{"compound": "Sn₅Ge₅Si₆", "space_group": "P3m1", "system": "neutral native Sn interstitial (Snᵢ), 48-atom supercell", "method": "r2SCAN", "largest host-atom relaxation distance [Å]": 2.953}
{"compound": "NbTi5C6", "space_group": "P-3m1", "system": "neutral O interstitial, 48-atom cell", "method": "r2SCAN", "largest host-atom relaxation distance [Å]": 0.231}
{"compound": "CsLiTeCl6", "space_group": "P312", "system": "neutral Cl interstitial, 27-atom cell", "method": "r2SCAN", "largest host-atom relaxation distance [Å]": 0.339}
{"compound": "Rb₂LiTiCl₆", "space_group": "P-3m1", "system": "neutral native Ti interstitial (Tiᵢ), 30-atom supercell", "method": "r2SCAN", "largest host-atom relaxation distance [Å]": 2.490}
{"compound": "TaIrSi", "space_group": "Pnma", "system": "neutral vacancy on the Ta sublattice (V_Ta), 24-atom supercell", "method": "r2SCAN", "largest host-atom relaxation distance [Å]": 0.150}
{"compound": "Cs₂MgH₄", "space_group": "I4/mmm", "system": "neutral O interstitial (Oᵢ), 63-atom supercell", "method": "r2SCAN", "largest host-atom relaxation distance [Å]": 0.993}
{"compound": "TiMo₅Al₂", "space_group": "R-3m", "system": "neutral vacancy on the Mo sublattice (V_Mo) (next to 4 Al, 9 Mo and 1 Ti), 32-atom supercell", "method": "r2SCAN", "largest host-atom relaxation distance [Å]": 1.618}
{"compound": "InGaZnO₄", "space_group": "R3m", "system": "neutral native Zn interstitial (Znᵢ), 28-atom supercell", "method": "r2SCAN", "largest host-atom relaxation distance [Å]": 0.755}
{"compound": "BaYB₁₂", "space_group": "Fm-3m", "system": "neutral native Y interstitial (Yᵢ), 56-atom supercell", "method": "r2SCAN", "largest host-atom relaxation distance [Å]": 1.176}
{"compound": "TaWMo₂", "space_group": "P4/mmm", "system": "neutral W-on-Mo antisite defect (W_Mo), 32-atom supercell", "method": "r2SCAN", "largest host-atom relaxation distance [Å]": 0.005}
{"compound": "CsAgSnCl₆", "space_group": "P312", "system": "neutral Cu interstitial (Cuᵢ), 27-atom supercell", "method": "HSE06", "largest host-atom relaxation distance [Å]": 0.974}
{"compound": "Mg₄La₅Ag", "space_group": "P4/mmm", "system": "neutral native Ag interstitial (Agᵢ), 40-atom supercell", "method": "r2SCAN", "largest host-atom relaxation distance [Å]": 1.084}
{"compound": "Hf4C3S", "space_group": "R-3m", "system": "neutral H interstitial, 32-atom cell", "method": "r2SCAN", "largest host-atom relaxation distance [Å]": 0.275}
{"compound": "Hf₂PtSi₂", "space_group": "P4/mbm", "system": "neutral Pt-on-Hf antisite defect (Pt_Hf), 40-atom supercell", "method": "r2SCAN", "largest host-atom relaxation distance [Å]": 0.113}
{"compound": "Ti₄Pt₄GeSi₃", "space_group": "I-42m", "system": "neutral Cu interstitial (Cuᵢ), 24-atom supercell", "method": "r2SCAN", "largest host-atom relaxation distance [Å]": 0.090}
{"compound": "Y₃Sc₅N₈", "space_group": "Cm", "system": "neutral native N interstitial (Nᵢ), 32-atom supercell", "method": "r2SCAN", "largest host-atom relaxation distance [Å]": 0.596}
{"compound": "CsCdVCl₆", "space_group": "P312", "system": "neutral native Cl interstitial (Clᵢ), 27-atom supercell", "method": "r2SCAN", "largest host-atom relaxation distance [Å]": 1.311}
{"compound": "La₂CuAl₃", "space_group": "P6₃/mmc", "system": "neutral native Al interstitial (Alᵢ), 36-atom supercell", "method": "r2SCAN", "largest host-atom relaxation distance [Å]": 1.543}
{"compound": "AgAl₅", "space_group": "P3m1", "system": "neutral B interstitial (Bᵢ), 48-atom supercell", "method": "r2SCAN", "largest host-atom relaxation distance [Å]": 0.133}
{"compound": "Ca₃HfPd₄", "space_group": "P4/mmm", "system": "neutral C interstitial (Cᵢ), 32-atom supercell", "method": "r2SCAN", "largest host-atom relaxation distance [Å]": 0.362}
{"compound": "Sc₆GeSe₂S₃", "space_group": "C2/m", "system": "neutral native Sc interstitial (Scᵢ), 36-atom supercell", "method": "r2SCAN", "largest host-atom relaxation distance [Å]": 1.385}
{"compound": "LiCaSb", "space_group": "Pnma", "system": "neutral native Ca interstitial (Caᵢ), 24-atom supercell", "method": "r2SCAN", "largest host-atom relaxation distance [Å]": 2.096}
{"compound": "KNa₂ScBr₆", "space_group": "R3", "system": "neutral vacancy on the Br sublattice (V_Br) (next to 1 Sc), 40-atom supercell", "method": "r2SCAN", "largest host-atom relaxation distance [Å]": 0.768}
{"compound": "MnGa₄Al", "space_group": "I4/mcm", "system": "neutral O interstitial (Oᵢ), 24-atom supercell", "method": "PBEsol", "largest host-atom relaxation distance [Å]": 0.263}